Computed values

Within optB88-vdW on rev-vdW-DF2 geometries, an ordered monolayer of the thiol C8H18S (R-SH → RS* + ½ H2, R = octyl) on clean Al(111) (3.63 molecules per nm², 1 per cell) (remark: not checked against measurements; noisy by about 0.05 eV) is found to have a bare-substrate work function of 4.22 eV.
Within BEEF-vdW on rev-vdW-DF2 geometries, an ordered monolayer of the sulfonic acid C4H10O3S (R-SO3H → RSO3* + ½ H2, R = butyl) on clean Ir(111) (3.93 molecules per nm², 1 per cell) (remark: not checked against measurements) is found to have a bare-substrate work function of 5.71 eV.